skippenite (Bi2TeSe2)
functional: r2SCAN
shear modulus: 14 GPa
Young's modulus: 34 GPa

CaBeGe in P-6m2
functional: PBEsol
formation energy: -0.43 eV per atom

monoclinic Hg3SeS2 in C2
functional: HSE06
computed least direct gap: 2.12 eV

monoclinic Cs11In2O6 in P21/c
functional: r2SCAN
volume: 44.0 Å³ per atom

orthorhombic ZrSn3O8 in Pmn21
functional: r2SCAN
bulk modulus: 208 GPa

orthorhombic Gd3ScO6 in Cmc21, (110) surface plane
functional: r2SCAN
ionization energy: 5.33 eV

tetragonal Li2GaAlSi2 in P-4m2
functional: r2SCAN with the gap of HSE06, with independent particles
film's extinction coefficient k at 365 nm: 3.19
film's refractive index n at 365 nm: 5.14

monoclinic BaLaScZrO6 in C2/m
functional: LDA, of the electrons alone, at long wavelengths
refractive index: 2.250
birefringence: 0.062

tetragonal BaSr3Ti4O12 in I4mm
functional: HSE06
lattice thermal conductivity along a at 300 K by the Boltzmann equation in HSE06: 4.81 W/(m K)
lattice thermal conductivity along b at 300 K by the Boltzmann equation in HSE06: 4.81 W/(m K)
lattice thermal conductivity along c at 300 K by the Boltzmann equation in HSE06: 2.96 W/(m K)
free path beyond which half of the heat is carried at 300 K by the Boltzmann equation in HSE06: 1.9 nm
mean lattice thermal conductivity with one isotope of each element at 300 K by the Boltzmann equation in HSE06: 4.20 W/(m K)
share of the heat-carrying phonons' scattering that is by four-phonon collisions at 300 K by the Boltzmann equation in HSE06: 19.0 %

monoclinic CaB2O4 in C2/c
functional: r2SCAN
shear modulus: 41 GPa
Young's modulus: 105 GPa

LaThAs2 in P4/mmm
functional: r2SCAN+rVV10
formation energy: -1.74 eV per atom

Sc3ZrC3O in Pm-3m
functional: phonons alone in r2SCAN, at 300 K
mean free path of electrons at 300 K in r2SCAN: 8.5 nm